Crystal; Case; Functional; Remark; Core-level Zn 2p3/2 binding-energy shift (relative to the substrate's own line) [eV]
fluorinated wurtzite ZnO(10-10), with 11.9 F per nm²; "surface Zn atom (bonded to 2 O and 2 F, and to O of the adsorbate; 2.6 Å below the adsorbate-free surface's top heavy atom) beside reacted hexafluoroacetylacetone (enol) (split into C5HF6O2 (on Zn) and H (on O)), coverage 0.75 per nm²"; HSE06 ΔSCF on r2SCAN+rVV10 geometries; "its lab check passed, but had no case like this; the surface is metastable, as it has a lower form; other products may be lower"; 0.80